Computed values

## Mn2CoGa (Imm2), (112) surface
DFT (r2SCAN) results
E_surf: 1.76 J/m2

## ScPd2In4 intermetallic (P4/mmm), (112) slab
DFT (r2SCAN) results
E_surf: 0.95 J/m2

## hafnium tantalum boride (HfTaB3) (Cmcm), (170) slab
DFT (r2SCAN) results
E_surf: 3.21 J/m2

## Sr2Pt3In4 intermetallic (P-62m), (10-10) slab
DFT (r2SCAN) results
E_surf: 0.88 J/m2

## bismuth vanadium nitride (BiV47N24) (Cm), (111) slab
DFT (r2SCAN) results
E_surf: 2.54 J/m2

## Na2ZnO2 (P21/c), (10-2) surface
DFT (r2SCAN) results
E_surf: 0.70 J/m2

## PdAu6 intermetallic (R-3m), (21-37) slab
DFT (r2SCAN) results
E_surf: 1.05 J/m2

## CO (carbon monoxide) (Pnma), (310) slab
r2SCAN+rVV10 results
E_surf: 0.05 J/m2